DFT results

We ran r2SCAN+U on monoclinic Rb2KCrO4 (P2_1) and found that its formation enthalpy is -1.98 eV atom⁻¹.

When tetragonal Tl2(BF4)F (I-42m) is calculated with DFT-r2SCAN, the formation enthalpy is -2.40 eV atom⁻¹.

We ran DFT-r2SCAN on cubic Ti2FeCu3Al2 (Pn-3m) and found that its formation enthalpy is -0.33 eV atom⁻¹.

We ran DFT-r2SCAN on Li2WAl (P4/nmm) and found that its formation enthalpy is -0.03 eV atom⁻¹.

We ran r2SCAN+U on cubic perovskite rubidium nickel trifluoride and found that its formation enthalpy is -2.65 eV atom⁻¹.

We ran r2SCAN+rVV10 on hexagonal CsScCl3 (P6_3/mmc) and found that its formation enthalpy is -2.37 eV atom⁻¹.

When tetragonal Ti4Mo2IrCu (P4/mmm) is calculated with DFT-r2SCAN, the formation enthalpy is -0.41 eV atom⁻¹.

When cubic Si3As4S12 (P-43m) is calculated with DFT-r2SCAN, the formation enthalpy is -0.24 eV atom⁻¹.

When hexagonal Ta2W2Co3 (P6/mmm) is calculated with DFT-r2SCAN, the formation enthalpy is -0.03 eV atom⁻¹.

We ran DFT-PBE on orthorhombic GdNiSi3 (Cmmm) and found that its formation enthalpy is -0.69 eV atom⁻¹.

We ran r2SCAN+rVV10 on tetragonal Th3U2Pd2Pt13 (P4/mmm) and found that its formation enthalpy is -0.99 eV atom⁻¹.

We ran DFT-r2SCAN on tetragonal LaRhTl5 (P4/mmm) and found that its formation enthalpy is -0.29 eV atom⁻¹.